{"compound": "hydroxylated (-111) surface of monoclinic ZrO2 with 4.5 bridging OH groups per nm²", "system": "surface O atom (bonded to H and Zr; accepting an H bond from O; 0.4 Å above the adsorbate-free surface's top heavy atom) beside intact adsorbed 1,3-dimethylimidazol-2-ylidene, coverage 0.75 per nm²", "method": "r2SCAN+rVV10", "remark": "a bond of the surface opens", "internuclear distance of the oxygen-hydrogen bond [angstrom]": 0.96, "internuclear distance of the oxygen-zirconium bond [angstrom]": 2.06, "H···A hydrogen-bond length (accepted from O) [angstrom]": 2.25}
{"compound": "amorphous oxide of In and Zn in the atomic ratio 1:5", "system": "O atom (neighbours Zn at 1.95 Å (which has 4 O), Zn at 2.04 Å (5 O), Zn at 2.05 Å (4 O), Zn at 2.11 Å (4 O); 1.92 Å from the defect) at an O vacancy (charge +2; the missing O was bonded to 4 Zn; nearest metals Zn at 1.9 Å, Zn at 2.0 Å, Zn at 2.1 Å, Zn at 2.5 Å and Zn at 2.9 Å)", "method": "r2SCAN with half a core hole", "remark": "such values missed their lab check; a learned potential made the glass", "O K-edge NEXAFS onset shift referenced to the same atom without the defect [eV]": 0.17, "centre-of-gravity shift of the O K-edge absorption spectrum with respect to the same atom in the defect-free cell [eV]": -0.26}
{"compound": "H-terminated Si(110) (one H per top-layer Si atom)", "system": "F atom (bonded to Si of the surface; accepting an H bond from N) of reacted NF3 (split into F2HN (with H from the slab, with no bond to the surface) and F (on Si)), coverage 0.80 per nm²", "method": "PBEsol ΔSCF on r2SCAN+rVV10 geometries", "remark": "not checked against measurements; other products may be lower", "chemical shift ΔE_b of the fluorine 1s binding energy relative to fluorine bonded to nitrogen in NF3 vapour [eV]": -4.40}
{"compound": "vapor-phase conversion of AlH2(CH3) and BH3 into AlH3 and BH2CH3 by exchange of ligands", "method": "collision-limit rate theory on CCSD(T)//ωB97X-D3(BJ)", "remark": "not checked against measurements; no saddle was found, and the real rate may be far lower; the pair may be trapped as a complex", "base-10 logarithm of an upper limit to the limiting high-pressure rate constant k_∞ in cm³ molecule⁻¹ s⁻¹ at 100 °C": -9.2, "base-10 logarithm of an upper limit to the limiting high-pressure rate constant k_∞ in cm³ molecule⁻¹ s⁻¹ at 200 °C": -9.2, "base-10 logarithm of an upper limit to the limiting high-pressure rate constant k_∞ in cm³ molecule⁻¹ s⁻¹ at 300 °C": -9.2, "base-10 logarithm of an upper limit to the limiting high-pressure rate constant k_∞ in cm³ molecule⁻¹ s⁻¹ at 400 °C": -9.1}
{"compound": "B-Nb2O5", "space_group": "C2/c", "system": "interstitial N", "method": "HSE", "remark": "a lower state may be missing; the host's gap is unsure; this method missed its lab check", "transition level ε(0/1−) measured from the VBM [eV]": 3.07, "transition level ε(0/1−) measured down from the CBM [eV]": 1.01, "transition level ε(1−/3−) measured from the VBM [eV]": 3.75, "transition level ε(1−/3−) measured down from the CBM [eV]": 0.33}
{"compound": "gaseous LaCl3(PMe3)", "system": "name: trichloro(trimethylphosphine)lanthanum", "method": "ωB97M-V//ωB97X-D3(BJ)", "r.m.s. radius of the orbital that loses an electron on vertical ionisation [angstrom]": 2.1}
{"compound": "amorphous oxide of In and Ga in the atomic ratio 2:1", "system": "O atom (neighbours Ga at 1.81 Å (which has 4 O), Ga at 1.96 Å (5 O), In at 2.08 Å (6 O)), defect-free, quenched sample 1, 1 eV broadening, energy scale calibrated to ZnO's measured peak", "method": "r2SCAN with half a core hole", "remark": "such values missed their lab check; a learned potential made the glass", "E_onset (O K-edge, σ = 0.25 Mb) [eV]": 532.19, "O K-edge XAS intensity-weighted average energy (IWAE, 528–548 eV) [eV]": 539.07, "photon energy of the 1st of 2 absorption maxima at the oxygen K edge [eV]": 534.1, "E_peak (O K-edge XAS, 2nd of 2 peaks) [eV]": 540.0}
{"compound": "amorphous oxide of Ga and Zn in the atomic ratio 1:5", "system": "Zn atom (bonded to 3 O; 3.52 Å from the defect) at an O vacancy holding two H (charge +2; as one H on metal and a hydroxyl; the missing O was bonded to 4 Zn; nearest metals Zn at 1.9 Å, Zn at 1.9 Å, Zn at 2.3 Å, Zn at 2.9 Å and Zn at 3.1 Å)", "method": "HSE06 on r2SCAN geometries", "remark": "such values missed their lab check; a learned potential made the glass", "⁶⁷Zn quadrupole coupling constant (C_Q) [MHz]": 52.7}
{"compound": "vapor-phase protonolysis of Al(CH3CH(CH3)O)(CH3)2 with CH3SH, yielding Al(CH3S)(CH3)2 + CH3CH(CH3)OH", "method": "r2SCAN-D4//ωB97X-D3(BJ)", "Δ_rH(298 K) [kJ mol⁻¹]": 32.7}
{"compound": "hexagonal La2O3", "space_group": "P-3m1, #164", "system": "germanium–germanium defect pair (Ge(La)–Ge(La)), in its lowest form at each charge", "method": "r²SCAN", "remark": "not checked against measurements", "lowest principal value of the elastic dipole tensor for q = -2, E_F = E_VBM (positive = expansive) [eV]": 1.1, "intermediate principal value of the elastic dipole tensor (positive = expansive) for charge state -2, Fermi level at the VBM [eV]": 8.4, "largest elastic dipole eigenvalue at charge -2, Fermi energy at the valence-band maximum (positive if the lattice expands) [eV]": 13.5}
{"compound": "amorphous InGaZnO4", "system": "O atom (bonded to 2 In and 1 Ga; 3.99 Å from the defect) at interstitial H (charge +1; as a hydroxyl; nearest metals Ga at 2.5 Å, Ga at 2.5 Å, In at 2.8 Å, In at 2.8 Å and Ga at 3.2 Å)", "method": "r²SCAN", "remark": "not checked against measurements; a learned potential made the glass; includes a lasting rearrangement of the glass; without the cell's charged background, about 0.2 eV higher per unit of positive charge; with the core hole its sign may differ", "O 1s binding energy shift in the initial-state approximation, relative to the O mean in the pristine film [eV]": -0.53, "initial-state O 1s core-level shift (CLS) from the same atom's binding energy in the pristine structure [eV]": -0.15}
{"compound": "amorphous tin zinc oxide (Sn:Zn = 1:1 in atomic ratio) with interstitial hydrogen", "system": "mean over sites", "method": "HSE06 (relaxed in HSE06)", "remark": "a learned potential made the glass; not checked against measurements", "E_a,min (single proton hop to another O, q = +1) [eV]": 0.69}